{"formula": "Si0.5Ge0.5(100), with OH on each dimer's Si and H on its Ge, on alternate sides of the row", "case": "reaction MoOCl4 → MoOCl3* + Cl* (opening one of the surface's Si-Ge bonds), 1.22 nm² cell, gas at 10 Pa", "xc": "transition-state theory on r2SCAN+rVV10", "remark": "this method missed its lab check on sticking probabilities; a lower path may exist; an electron probably moves on adsorption; one random arrangement of the alloy; the product can fall back, so it assumes a further step that takes 1 s; the saddle covers only part of the step; the saddle may be that of another motion; with estimated vibrations", "base-10 logarithm of the per-site net rate in s⁻¹ at 150 °C, assuming no competing reactions": -3.5, "base-10 logarithm of the per-site net rate in s⁻¹ at 250 °C, assuming no competing reactions": -2.9, "base-10 logarithm of the per-site net rate in s⁻¹ at 350 °C, assuming no competing reactions": -2.6, "base-10 logarithm of the per-site net rate in s⁻¹ at 450 °C, assuming no competing reactions": -3.2}